We ran PBEsol on HSE06 geometries on a Sc–Ca defect pair (Sc_Ga–Ca_Ga) in GaN (charge +1, spin 1, about Cs symmetry, nucleus: Ga with 4 N at 1.91 to 1.99 Å, 1.99 Å from the atom with the most spin, mean of 2 alike) (remark: the isotropic part lacks core polarization) and found that its A_iso(⁶⁹Ga) is -28.6 MHz and its ⁶⁹Ga anisotropic hyperfine parameter b (A∥ = a + 2b) is 0.80 MHz.
When a Sn–N defect pair (Sn_Ga–N_O) in monoclinic Ga2O3 (charge +1, spin 1/2, on the Ga site with 6 O at a mean 2.00 Å and the O site with 3 Ga at a mean 1.87 Å, about Cs symmetry, nucleus: Ga with 4 O at 1.82 to 1.89 Å, 3.46 Å from the atom with the most spin, mean of 2 alike) is calculated with DD-PBE0 on HSE06 geometries (remark: the isotropic part lacks core polarization), the A_iso(⁶⁹Ga) is -7.20 MHz and the ⁶⁹Ga anisotropic hyperfine parameter b (A∥ = a + 2b) is 0.35 MHz.